DFT results

DFT (r2SCAN) run on monoclinic Hf3Fe2Ga4 (C2/m) finished: Ga 4p orbital occupancy per atom = 2.4, mean energy of the filled gallium 4p states measured from the Fermi level = -3.17 eV
DFT (r2SCAN) run on zircon-type CeSiO4 finished: O 2p orbital occupancy per atom = 4.9, O 2p-band center vs. VBM (occupied states) = -2.13 eV
r²SCAN+U run on cubic GdNi7O12 (Im-3) finished: Gd 5d orbital occupancy per atom = 1.1, mean energy of the filled gadolinium 5d states measured from the Fermi level = -3.72 eV, Gd 4f orbital occupancy per atom = 7.1, mean energy of the filled gadolinium 4f states measured from the Fermi level = -3.32 eV, Ni 3d orbital occupancy per atom = 8.0, mean energy of the filled nickel 3d states measured from the Fermi level = -3.96 eV
DFT (r2SCAN) run on Ni2MnIn (I4/mmm) finished: In 5p orbital occupancy per atom = 2.8, mean energy of the filled indium 5p states measured from the Fermi level = -3.75 eV
DFT (r2SCAN) run on monoclinic IrCu2Ga8 (C2/m) finished: Ga 4p orbital occupancy per atom = 2.1, mean energy of the filled gallium 4p states measured from the Fermi level = -4.23 eV
r²SCAN+U run on Rb2NiF6 (Fm-3m) finished: Rb 4p orbital occupancy per atom = 6.0, Rb 4p-band center vs. VBM (occupied states) = -6.13 eV, Ni 3d orbital occupancy per atom = 7.7, Ni 3d-band center vs. VBM (occupied states) = -3.10 eV, F 2p orbital occupancy per atom = 5.6, F 2p-band center vs. VBM (occupied states) = -1.21 eV
DFT (r2SCAN) run on Pd4InSn12 (Im-3) finished: Pd 4d orbital occupancy per atom = 9.3, mean energy of the filled palladium 4d states measured from the Fermi level = -3.61 eV, In 5s orbital occupancy per atom = 1.7, mean energy of the filled indium 5s states measured from the Fermi level = -3.80 eV, In 5p orbital occupancy per atom = 1.3, mean energy of the filled indium 5p states measured from the Fermi level = -3.93 eV
r²SCAN+U run on triclinic Ca3Ge3V2O12 (P-1) finished: Ge 4s orbital occupancy per atom = 0.5, Ge 4s-band center vs. VBM (occupied states) = -8.66 eV, Ge 4p orbital occupancy per atom = 1.0, Ge 4p-band center vs. VBM (occupied states) = -5.81 eV, V 3d orbital occupancy per atom = 3.1, V 3d-band center vs. VBM (occupied states) = -2.23 eV
DFT (r2SCAN) run on MnCoSb (P4/nmm) finished: Sb 5p orbital occupancy per atom = 3.8, mean energy of the filled antimony 5p states measured from the Fermi level = -3.96 eV
r²SCAN+rVV10 run on monoclinic RhPtSb6 (C2/m) finished: Rh 4d orbital occupancy per atom = 8.4, mean energy of the filled rhodium 4d states measured from the Fermi level = -3.54 eV, Pt 5d orbital occupancy per atom = 9.0, mean energy of the filled platinum 5d states measured from the Fermi level = -4.72 eV, Sb 5s orbital occupancy per atom = 1.7, mean energy of the filled antimony 5s states measured from the Fermi level = -10.05 eV
DFT (r2SCAN) run on orthorhombic Y5Al (Cmmm) finished: Y 4d orbital occupancy per atom = 2.1, mean energy of the filled yttrium 4d states measured from the Fermi level = -1.03 eV, Al 3p orbital occupancy per atom = 2.5, mean energy of the filled aluminum 3p states measured from the Fermi level = -1.50 eV
DFT (r2SCAN) run on monoclinic Rh4Ir2Pt3 (C2/m) finished: Rh 4d orbital occupancy per atom = 8.2, mean energy of the filled rhodium 4d states measured from the Fermi level = -3.05 eV, Ir 5d orbital occupancy per atom = 7.8, mean energy of the filled iridium 5d states measured from the Fermi level = -3.69 eV, Pt 5d orbital occupancy per atom = 8.8, mean energy of the filled platinum 5d states measured from the Fermi level = -4.06 eV
DFT (r2SCAN) run on orthorhombic Ca2Pd3Ga4 (Fmmm) finished: Pd 4d orbital occupancy per atom = 9.4, mean energy of the filled palladium 4d states measured from the Fermi level = -3.37 eV, Ga 4s orbital occupancy per atom = 1.3, mean energy of the filled gallium 4s states measured from the Fermi level = -6.06 eV, Ga 4p orbital occupancy per atom = 2.2, mean energy of the filled gallium 4p states measured from the Fermi level = -2.86 eV
r²SCAN+rVV10 run on C14H14CdN4S2 (P21/c) finished: H 1s orbital occupancy per atom = 0.6, H 1s-band center vs. VBM (occupied states) = -6.16 eV, S 3p orbital occupancy per atom = 4.4, S 3p-band center vs. VBM (occupied states) = -2.42 eV
DFT (r2SCAN) run on orthorhombic Y2(CN2)NCl (Cmmm) finished: Cl 3p orbital occupancy per atom = 5.5, Cl 3p-band center vs. VBM (occupied states) = -4.08 eV
DFT (r2SCAN) run on rhombohedral LaSc2Ag2In2 (R-3m) finished: Ag 4d orbital occupancy per atom = 9.7, mean energy of the filled silver 4d states measured from the Fermi level = -5.09 eV, In 5s orbital occupancy per atom = 1.3, mean energy of the filled indium 5s states measured from the Fermi level = -5.57 eV, In 5p orbital occupancy per atom = 2.8, mean energy of the filled indium 5p states measured from the Fermi level = -1.52 eV
DFT (r2SCAN) run on tetragonal Y2PSe (I4_1/amd) finished: Y 4d orbital occupancy per atom = 2.1, P 3p orbital occupancy per atom = 4.0, mean energy of the filled phosphorus 3p states measured from the Fermi level = -3.36 eV, Se 4p orbital occupancy per atom = 4.6, mean energy of the filled selenium 4p states measured from the Fermi level = -4.99 eV
DFT (r2SCAN) run on V2N (Pbcn) finished: V 3d orbital occupancy per atom = 3.8, mean energy of the filled vanadium 3d states measured from the Fermi level = -2.47 eV, N 2p orbital occupancy per atom = 4.1, mean energy of the filled nitrogen 2p states measured from the Fermi level = -6.43 eV
DFT (r2SCAN) run on tetragonal La2IrPd3Ge4 (P-4m2) finished: Pd 4d orbital occupancy per atom = 9.2, mean energy of the filled palladium 4d states measured from the Fermi level = -3.81 eV, Ge 4s orbital occupancy per atom = 1.4, mean energy of the filled germanium 4s states measured from the Fermi level = -8.98 eV, Ge 4p orbital occupancy per atom = 2.8, mean energy of the filled germanium 4p states measured from the Fermi level = -3.41 eV
DFT (r2SCAN) run on monoclinic Rb3Pr2NdO6 (C2/m) finished: O 2p orbital occupancy per atom = 5.0, O 2p-band center vs. VBM (occupied states) = -0.84 eV
DFT (r2SCAN) run on rhombohedral Ca2AcBiO6 (R3) finished: Bi 6s orbital occupancy per atom = 1.0, Bi 6s-band center vs. VBM (occupied states) = -7.97 eV, Bi 6p orbital occupancy per atom = 1.2, Bi 6p-band center vs. VBM (occupied states) = -3.33 eV, Ac 6d orbital occupancy per atom = 1.2, Ac 6d-band center vs. VBM (occupied states) = -1.91 eV
DFT (r2SCAN) run on orthorhombic YNi3Zn2 (Cmmm) finished: Y 4d orbital occupancy per atom = 2.4, mean energy of the filled yttrium 4d states measured from the Fermi level = -2.66 eV, Ni 3d orbital occupancy per atom = 9.0, mean energy of the filled nickel 3d states measured from the Fermi level = -1.80 eV, Zn 3d orbital occupancy per atom = 9.9, mean energy of the filled zinc 3d states measured from the Fermi level = -7.47 eV
DFT (r2SCAN) run on rhombohedral CaLa2HfO6 (R3) finished: O 2p orbital occupancy per atom = 4.9, O 2p-band center vs. VBM (occupied states) = -1.40 eV
DFT (r2SCAN) run on rhombohedral CaCo2Zn (R3m) finished: Co 3d orbital occupancy per atom = 8.0, mean energy of the filled cobalt 3d states measured from the Fermi level = -2.08 eV, Zn 3d orbital occupancy per atom = 10, mean energy of the filled zinc 3d states measured from the Fermi level = -7.34 eV